{"compound": "pre-reactive complex for the silylation reaction ReCl5 + SiH4 → Re(SiH3)Cl4 + HCl in the gas phase", "system": "triplet electronic state", "method": "ωB97X-V", "Re···H separation in the additional bonding contact between the reactants [angstrom]": 1.99, "order of the additional rhenium-hydrogen bond between the two reacting species from Mayer analysis": 0.27, "sum of Hirshfeld charges on the atoms of the first reactant [e]": -0.13, "Nα − Nβ on the first reactant fragment": 2.00}